DFT results

tetragonal Y₂NiGa₁₀ (space group I4/mmm, tetragonal) by r2SCAN => formation energy per atom -0.42 eV per atom
Ba2PdAu3 (space group Pmm2) by r2SCAN => formation energy per atom -0.76 eV per atom
monoclinic Nb₂RhTe₄ (space group C2/m, monoclinic) by r2SCAN => formation energy per atom -0.49 eV per atom
rhombohedral Tl₂SrMgCl₆ (space group R-3, rhombohedral) by r2SCAN+rVV10 => formation energy per atom -2.01 eV per atom
N (space group R-3c) by r2SCAN+rVV10 => formation energy per atom -0.05 eV per atom
monoclinic Na₂IrH₂F₈ (space group C2/m, monoclinic) by r2SCAN => formation energy per atom -2.15 eV per atom
monoclinic KTlAgI₃ (space group P2₁/m, monoclinic) by r2SCAN+rVV10 => formation energy per atom -0.87 eV per atom
monoclinic PbCo(PO₄)₂ (space group C2/m, monoclinic) by r2SCAN+U => formation energy per atom -1.94 eV per atom
monoclinic Cs₂HgOsF₆ (space group C2/m, monoclinic) by r2SCAN => formation energy per atom -2.22 eV per atom
rhombohedral Cs₄NpPu₃Se₈ (space group R-3m, rhombohedral) by r2SCAN+rVV10 => formation energy per atom -1.81 eV per atom
CoPdIn2 (space group P4/mmm) by r2SCAN => formation energy per atom -0.20 eV per atom
InNbOCl4 (space group C2) by r2SCAN+rVV10 => formation energy per atom -1.73 eV per atom